r²SCAN+rVV10 run on SnF4 (tin(IV) fluoride) [P21/c] finished: mean electron mass = 0.63 electron masses
r²SCAN+rVV10 run on C5H5NICl (pyridine iodine monochloride) [P21/m] finished: mean electron mass = 4.70 electron masses
r²SCAN+rVV10 run on Er6CoBr10 [P-1] finished: mean electron mass = 7.50 electron masses
r²SCAN run on CdVSbO6 [P-31c] finished: mean electron mass = 1.30 electron masses
r²SCAN run on MgTiPd2Sb2 [I-42d] finished: mean electron mass = 1.30 electron masses
r²SCAN+U+rVV10 run on Ra2MnCl6 [P21/c] finished: mean electron mass = 3.50 electron masses
r²SCAN run on SrGa2O4 [P21] finished: mean electron mass = 0.38 electron masses
r²SCAN+rVV10 run on Cs2NaTlI4 [P2/m] finished: mean electron mass = 0.60 electron masses
r²SCAN+rVV10 run on C6H4Cl2O2 [P21/c] finished: mean electron mass = 3.90 electron masses
r²SCAN+rVV10 run on RbHoSeS [R3m] finished: mean electron mass = 0.52 electron masses
r²SCAN+rVV10 run on Ba4WN4Cl2 [P21/m] finished: mean electron mass = 0.79 electron masses
r²SCAN run on NaTiSbO5 [C2/c] finished: mean electron mass = 1.30 electron masses
r²SCAN+rVV10 run on C2H2N10Rb2 [P21/c] finished: mean electron mass = 9.10 electron masses
r²SCAN+rVV10 run on CePrBr5 [P21/m] finished: mean electron mass = 12.00 electron masses
r²SCAN run on AuScGeS3 [Cmcm] finished: mean electron mass = 0.50 electron masses
r²SCAN+rVV10 run on K3AcU2Te6 [C2/m] finished: mean electron mass = 0.44 electron masses
r²SCAN run on Cu2ScInO4 [P-3m1] finished: mean electron mass = 0.55 electron masses
r²SCAN+U run on MgTiV(PO4)3 [Cc] finished: mean electron mass = 34.00 electron masses
r²SCAN run on ZnGaAsS [R3m] finished: mean electron mass = 0.14 electron masses
r²SCAN run on PrBi2O4I [P4/mmm] finished: mean electron mass = 0.25 electron masses
r²SCAN run on BaErReN4 [P21/m] finished: mean electron mass = 1.70 electron masses
r²SCAN+rVV10 run on C7H6BNO3 [P21/c] finished: mean electron mass = 4.70 electron masses
r²SCAN+U run on CrVO3 [P1] finished: mean electron mass = 25.00 electron masses
r²SCAN run on ordered LiGa0.5Al0.5Se2 [I-4] finished: mean electron mass = 0.35 electron masses